We ran r²SCAN on the gallium–lanthanum complex (GaAl–LaAl) in α-alumina [#167] (energetically preferred configuration in each charge state) (remark: the supercell may bias an open shell's anisotropy; not checked against measurements) and found that its dΔE_f/dε for (001) in-plane biaxial strain (positive in tension), q = +1, εF = 0 at the VBM is -573 meV/%, its lowest slope of formation energy vs. tensile strain among defect orientations, uniaxial stress along [100], charge +1, Fermi level at the valence band maximum is -219 meV/% and its maximum strain derivative of the defect formation energy over orientations, uniaxial tension along [100], charge state +1, Fermi level at the VBM is -183 meV/%. We ran HSE06 on the calcium–tungsten complex (CaHf–WHf) in monoclinic hafnium oxide [#14] (energetically preferred configuration in each charge state) (remark: the supercell may bias an open shell's anisotropy; not checked against measurements) and found that its dΔE_f/dε for (001) in-plane biaxial strain (positive in tension), q = -1, εF = 0 at the VBM is -82 meV/% and its ∂E_form/∂ε for [100] uniaxial loading with free lateral relaxation, tensile strain positive, charge -1, Fermi energy at the VBM is -61 meV/%. We ran HSE06 on a palladium atom occupying a tin lattice site (PdSn) in rutile tin dioxide [#136] (energetically preferred configuration in each charge state) (remark: the supercell may bias an open shell's anisotropy; not checked against measurements) and found that its dΔE_f/dε for (001) in-plane biaxial strain (positive in tension), q = -1, εF = 0 at the VBM is 27 meV/% and its ∂E_form/∂ε for [100] uniaxial loading with free lateral relaxation, tensile strain positive, charge -1, Fermi energy at the VBM is 6 meV/%.